Simulation summary

When the (010) surface of BaNCSCl [P21/m] (11.4 Å film) is calculated with optB86b-vdW, the ionization potential is 5.7 eV.
When a Cd-on-Al substitution (site 3 of 4) in Al<sub>4</sub>Se<sub>3</sub>S [No. 156] (on 1 of 16 sublattice sites) is calculated with PBE+D3 (remark: doubtful), the net magnetic moment of the simulation cell (spin only) is 0.901 Bohr magnetons.
We ran CHGNet 0.3.0 (machine-learned potential) on the (010) surface of SnGeTe2 [Cm] (6.4 Å film) and found that its specific surface energy is 0.1 J m⁻².
When Be<sub>4</sub>Se<sub>3</sub>S [No. 215] is calculated with PBE, the cell volume per atom is 17 Å3/atom.
When Ta<sub>4</sub>Co<sub>2</sub>N [No. 227] is calculated with vdW-DF-cx, the electronic density of states near the Fermi level (within about 0.4 eV) is 0.983 states/eV per atom, the spin polarization P close to the Fermi level is -12.28 % and the maximum local spin moment is 0.728 Bohr magnetons.
When a N-on-C substitution in TiNbC<sub>2</sub> [No. 166] (on 1 of 14 sublattice sites) is calculated with WC, the electronic density of states near the Fermi level (within about 0.4 eV) is 0.329 states/eV per atom.
When Sc<sub>4</sub>InAl<sub>3</sub>N<sub>8</sub> [No. 10] is calculated with PBEsol, the lattice constant a is 5.360 angstrom, the b is 3.070 angstrom, the cell length c is 10.23 angstrom, the crystal density is 4.881 g/cm³, the average distance from each atom to its closest neighbor is 2.135 angstrom and the angle between the a and c axes of the conventional cell is 99.76 degrees.
We ran PBE on a Cd-on-Ga substitution in zinc-blende gallium(III) antimonide (on 1 of 27 sublattice sites) and found that its lattice constant a is 6.230 angstrom, its average distance from the dopant site to its 4 nearest neighbors is 2.782 angstrom and its volume change per atom is 0.563 %.
When NiPtMn<sub>2</sub> [No. 139] is calculated with PBE (remark: not the ground state), the crystal density is 10.85 g/cm³, the average distance from each atom to its closest neighbor is 2.638 angstrom, the lattice constant a is 4.075 angstrom, the cell length c is 6.702 angstrom, the avg. distance from Ni to its 8 NNs is 2.638 angstrom and the avg. distance from Pt to its 8 NNs is 2.638 angstrom.
When a vanadium-on-Ti substitution (6-fold site) in BaSrTi<sub>2</sub>O<sub>6</sub> (BST 50/50) [No. 99] (on 1 of 6 sublattice sites) is calculated with PBE, the net magnetic moment of the simulation cell (spin only) is 1 Bohr magnetons and the maximum local spin moment is 0.812 Bohr magnetons.
We ran PBE+D3(BJ) on a freestanding sheet of Hf<sub>3</sub>ZrS<sub>4</sub>Se<sub>4</sub> [No. 156] (2L) and found that its EA is 5.1 eV.
When TiSSe [No. 164] is calculated with PBE+D3(BJ), the lattice constant a is 3.412 angstrom and the cell length c is 11.40 angstrom.
When an As-on-Te substitution (next to 6 Ge) in Sc<sub>2</sub>Ge<sub>2</sub>Te<sub>5</sub> [No. 164] (on 1 of 20 sublattice sites) is calculated with rev-vdW-DF2, the substitutional energy is 0.5 eV.
When a freestanding sheet of InGaSe<sub>2</sub> [No. 164] (1L nanosheet) is calculated with PET-OMat-S+D3(BJ) (machine-learned potential), the ΔH<sub>f</sub> is -0.4 eV atom⁻¹.
When Cs<sub>3</sub>Rb<sub>2</sub>Ca<sub>2</sub>As<sub>3</sub> [No. 44] is calculated with PET-MAD-S 1.6+D3(BJ) (machine-learned potential), the transverse elastic wave velocity in the polycrystal is 1.824 km s⁻¹ and the Debye temperature from elastic constants is 180.5 K.
When LiNbO3 (R3c) is measured, the smallest direct gap is 3.8 eV (single crystal, optical absorption). We ran HSE06@PBE on ferroelectric LN and found that its computed lowest direct band-gap energy E<sub>dir</sub> is 5.593 eV.